DFT results

Within HSE06 hybrid DFT, OsRuAs4 (space group P2/m) is found to have a theoretical band gap of 1.11 eV.